Task: estimate the B3LYP result for monoclinic Mg$_{8}$Hg$_{7}$GeO$_{16}$ in C2/m, monoclinic.
Answer: formation energy -1.60 eV per atom

Task: estimate the r2SCAN meta-GGA result for Lu3Sc2Te7 in C2/m.
Answer: theoretical band gap 0.00 eV